Computed values

Cs₃AuC₄N₄ in #161 | HSE06 hybrid DFT | computed Eg 5.48 eV
ordered Si₀.₅Sn₀.₅ in #8, at 3 GPa | DFT-LDA | computed Eg 0.00 eV